Calculated properties

According to LDA+U, aluminum niobate (AlNbO₄) in F-43m (on the lattice of AlVO4) has a calculated bandgap of 5.04 eV.
According to DSH, LaFBr₂ in P6₃/mmc (+1.5% uniaxial strain along [11-20], other dimensions held) has a calculated bandgap of 6.49 eV.
At the HSE06 level, Sn3GeO8 in P-4m2 (-1% biaxial strain in the (110) plane) shows a calculated bandgap of 2.92 eV.
According to SG4, HP3-silicon disulfide has a calculated bandgap of 2.95 eV.